Computed values

With rev-vdW-DF2, we obtain for ZrTeSe4 (space group C2/m) (+3% biaxial strain in the (100) plane, other dimensions held) a conduction-band effective mass of 0.11 m_e.
Calculations on intermetallic Y3PdCd2 (space group P-3m1) with r2SCAN meta-GGA yield a volume per atom of 24.4 Å^3/atom.
Calculations on ordered Ga0.2Al0.8N (space group Imm2) with r2SCAN meta-GGA (remark: doubtful) yield a conduction-band effective mass of 0.38 m_e.
Calculations on BaIrSnO6 (space group P312) with SevenNet-l3i5 (machine-learned potential) (remark: without LO-TO splitting) yield a highest optical phonon frequency at Γ of 644 1/cm.
Calculations on the iridium rhodium silicide IrRhSi2 (space group P21/m) (+1% biaxial strain in the (010) plane) with optB88-vdW (remark: doubtful: the average over energy may be far from the value at the Fermi level itself, and can even change the other way) yield a mean density of states in a window of roughly ±0.2 eV centred on E_F of 0.320 states/eV per atom.
With GW (G₀W₀@HSE06), we obtain for Cl (space group Cmce) (at 6 GPa) a theoretical E_gap of 5.57 eV.
With HSE06 hybrid DFT, we obtain for LuZr4TiGe4 (space group P4/m) a mean density of states in a window of roughly ±0.2 eV centred on E_F of 0.645 states/eV per atom, a modulus of rigidity (Hill average) of 77.28 GPa, a VRH Young's modulus of 192.2 GPa, a single-crystal elastic constant C11 of 216.6 GPa, a single-crystal elastic constant C12 of 90.68 GPa and a single-crystal elastic constant C13 of 75.28 GPa.
With r2SCAN meta-GGA, we obtain for Mg3CdHf4Au6 (space group Pm) a formation enthalpy of -0.40 eV atom⁻¹.
Calculations on YZrTaO6 (space group P-31c) with r2SCAN meta-GGA yield a volume per atom of 13.3 Å^3/atom.
Calculations on Ga2CO (space group R-3m) with r2SCAN meta-GGA yield a volume per atom of 11.0 Å^3/atom.
Calculations on Mo3Rh2Ni (space group P-6m2) with WC yield a theoretical E_gap of 0.00 eV.
With rMS-RPBEl, we obtain for ZnMn2TiO6 (space group R3) (+1.5% biaxial strain in the (0001) plane, other dimensions held) a net spin moment of 0.20 μ_B/atom.
With r2SCAN+rVV10, we obtain for Ta3WTi2C6 (space group P-3m1) a mean density of states in a window of roughly ±0.4 eV centred on E_F of 0.313 states/eV per atom.
Calculations on WAg2Ni2 (space group C2/m) with r2SCAN meta-GGA yield a volume per atom of 14.2 Å^3/atom.
With DFT (PBEsol), we obtain for ordered CsHgBrI1.5Cl0.5 (space group Pm) a volume per atom of 43.2 Å^3/atom.
Calculations on Na4C4P3N (space group Fmm2) (C2 order) with CAM-B3LYP yield a theoretical E_gap of 6.78 eV.
Calculations on the lanthanum iridium nickel phosphide La2Ir3NiP4 (space group P-4m2) with CHGNet 0.3.0 (machine-learned potential) yield a volume per atom of 16.9 Å^3/atom.
With M06-2X, we obtain for the rubidium lithium chromium iodide Rb2LiCrI6 (space group P-3m1) (-2.25% biaxial strain in the (0001) plane) a theoretical E_gap of 3.73 eV.
With HSE06 hybrid DFT, we obtain for B4NP2As (space group P3m1) (at 7.5 GPa) a volume per atom of 10.3 Å^3/atom.
Calculations on Al5GaSb5As (space group P1) with DFT (PBEsol) (remark: without LO-TO splitting) yield a highest optical phonon frequency at Γ of 337 1/cm.
With vdW-DF2, we obtain for Zr2HfS4Se2 (space group Cm) a theoretical direct gap E_g,dir of 0.974 eV.
Calculations on BaAgAsO4 (space group P-42c) with DFT (PBEsol) yield a theoretical direct gap E_g,dir of 1.999 eV.
With optPBE-vdW, we obtain for Lu9ZnGa2 (space group Cmmm) a theoretical E_gap of 0.00 eV.
With DFT (PBEsol), we obtain for the indium sulfide In2S (space group C2/m) a ρ of 5.819 g/cm³, an average nearest-neighbor distance ⟨d_NN⟩ of 2.670 Å, a cell length a of 13.01 Å, a lattice parameter b of 3.845 Å, a lattice parameter c of 6.126 Å and a ∠(a, c) of the conventional cell of 103.0 °. Experiment gives In2S (phase not stated) a density of 5.87 g/cm³.
Calculations on the hafnium zirconium vanadium nitride HfZr2VN4 (space group Cm) with r2SCAN meta-GGA yield a volume per atom of 11.3 Å^3/atom.
Calculations on the barium cobalt lithium nitride Ba2CoLiN (space group P4/mmm) with PBEsol+DMFT yield a maximum long-time d-shell magnetic moment in the paramagnetic phase of 0.797 μB, a maximum short-time (τ = 0) d-shell moment of 1.699 μB and a quasiparticle mass enhancement of 1.808.
With DFT (PBEsol), we obtain for ordered Sc0.8Ga0.2N (space group I-4m2) (on the lattice of In4GaN5) a single-crystal elastic constant C33 of 165.2 GPa, a single-crystal elastic constant C44 of 66.56 GPa, a VRH Poisson's ratio of 0.308, a polycrystalline longitudinal sound velocity of 7.086 km/s, a polycrystalline shear wave velocity of 3.732 km/s and an elastic-constant Debye temperature T_D of 508.2 K.
Calculations on LaYFe2CSi2 (space group Cm) (+2.4% uniaxial strain along [010], other dimensions held) with HSE03 yield a mean density of states in a window of roughly ±0.2 eV centred on E_F of 0.318 states/eV per atom, an E_strain of 7.810 meV/atom and a uniaxial normal stress (compression negative) of 6.255 GPa.
With MS-B86bl, we obtain for the rhodium rhenium arsenide Rh3ReAs4 (space group Pm) (-1% biaxial strain in the (001) plane) a mean density of states in a window of roughly ±0.2 eV centred on E_F of 0.497 states/eV per atom.
Calculations on intermetallic PtMn (space group P4/mmm) with AM05 yield a maximum site-projected spin moment of 3.413 μB. Experimentally, it has an ordered moment of 4.3 μB (for Mn, neutron diffraction).
With HSE06 hybrid DFT, we obtain for the strontium aluminum niobium oxide Sr2AlNbO6 (space group P4/mmm) a formation enthalpy of -3.10 eV atom⁻¹.
Calculations on intermetallic NbAu (space group P4/mmm) (+2% biaxial strain in the (001) plane) with r2SCAN meta-GGA yield a perpendicular strain ε_⊥ along the (001) normal of -2.131 %.